* P42/nmc ZrO₂ containing 12.5 cation% La, 6.25 cation% Ce and compensating vacancies on 3.12% of O sites, stress-free, one quasi-random Zr26La4Ce2O62 cell: r2SCAN+rVV10 (remark: not checked against measurements; the tetragonal cell is distorted, and is tetragonal only on average) Hill-averaged bulk modulus 181 GPa, G_VRH 70 GPa
* gas-phase dissociation Rh(OMe)3⁺ → Rh(OMe)2 + OCH3⁺ (rearranged): ωB97M-V//ωB97X-D3(BJ) (remark: not checked against measurements) ΔE of dissociation at 0 K 1.01 eV
* pseudomorphic Fe on W(110), 2 monolayers: r2SCAN+rVV10 work function Φ 4.16 eV, shortest bond from the contact layer to a substrate W atom 2.57 Å, atoms-in-molecules (AIM) charge per atom of the first layer -0.03 e, top-layer spin magnetic moment per atom (Hirshfeld, absolute value) 3.06 μB, surface-layer d-band centre with respect to the Fermi level -1.16 eV
* boron-doped SiGe (F-43m) with a dopant concentration of 7.3×10²⁰ atoms/cm³ (3.12% of the germanium replaced), ordered alloy, periodic array of neutral dopants, at the undoped r2SCAN lattice: r²SCAN (remark: the same calculation in HSE06 missed its lab check) SOC correction to m*_opt for the undoped host with rigid bands filled to the same hole density 8 %
* polar orthorhombic (Pca21) HfO₂ with La on 6.25% of the cation sites and compensating vacancies on 1.56% of the O sites, (001) film at -3% biaxial strain, one quasi-random Hf30La2O63 cell, single domain, axis 1 the long one and 3 along the polarization as counted from fluorite: LDA (remark: not checked against measurements; functionals disagree widely) effective piezoelectric coefficient d33,f of a clamped film along the film normal -1.24 pm/V
* bixbyite indium sesquioxide, Ca on the In site (CaIn), charge 0, spin 1/2, on the In site with 6 O at a mean 2.18 Å, about C1 symmetry: HSE06 (remark: a lower, rearranged state exists) total spin population on the Ca atoms 0.00 electrons, total spin population on the In atoms -0.03 electrons, total spin population on the O atoms 1.03 electrons
* amorphous InGaZnO4 of low density (5.53 g/cm³), H atom (neighbours Ga at 1.62 Å (which has 3 O), Zn at 1.84 Å (4 O); nearest O at 2.70 and 2.71 Å) at an O vacancy holding one H (charge -1; as H on metal; the missing O was bonded to 1 In, 1 Ga and 1 Zn; nearest metals Ga at 1.8 Å, Zn at 1.9 Å, In at 2.6 Å, Ga at 2.8 Å and Ga at 3.4 Å): HSE06 on r2SCAN geometries (remark: such values missed their lab check, which had only other elements; a learned potential made the glass; metals trap two of the electrons, and in HSE06 such forms are almost never as stable as charge +1) ²H quadrupole coupling C_Q (eQV_zz/h) 0.069 MHz, quadrupolar asymmetry 0.32
* gaseous SO2(OH)⁺, singlet, cation of: hydroxodioxosulfur: ωB97X-D3(BJ) length of the shortest bond between central S and ligand O 1.393 Å, longest center-to-ligand S–O distance 1.513 Å, minimum bond angle θ(O–S–O) 112 deg, largest ∠O–S–O 132 deg